Calculated properties

According to transition-state theory on rev-vdW-DF2//r2SCAN+rVV10 (no better than guessing on published processes), the initial uptake of tricarbonyl(trimethylenemethane)ruthenium after the inhibitor ethanol (100 Pa; a layer with a one-molecule gap in each cell wherever it stays) on bare Mo(110) versus amorphous SiO2 with 4.1 OH per nm² (precursor at 10 Pa) (remark: this method missed its lab check on sticking probabilities; first steps on ideal surfaces, not a film's selectivity; one patch of a glass that a learned potential made; the reference surface relaxed to a lower form; the slab has a lower form; this approach missed its lab check on selectivity; uptake on Mo(110) is rough) has a log10 of the uptake rate on Mo(110) over that on SiO2 (150 °C) of -5.9.